First-principles data

PBEsol run on BaCaTi2O6 (P4/mmm) finished: volume = 12 Å³/atom
PET-OMat-S (machine-learned potential) run on MoB4 (Immm) finished: bulk modulus = 248 GPa